Task: estimate the SOGGA result for Ti2AgAuZn4 (space group P4/mmm, No. 123).
Answer: calculated E_gap 0.00 eV

Q: What does GGA-PBEsol give for a (100)-oriented SrAg4Ge2 surface (space group Cmmm, No. 65) (6.6 Å thick film)?
A: The calculated E_gap is 0.00 eV.

Q: What does HSE06 give for a (010)-oriented Ti6C5O surface (space group C2/m, No. 12) (13.6 Å thick film)?
A: The calculated E_gap is 0.00 eV.

Task: estimate the HSE06 result for a (100)-oriented LiMgBN2 surface (space group I-4m2, No. 119) (7.6 Å thick film).
Answer: calculated E_gap 3.59 eV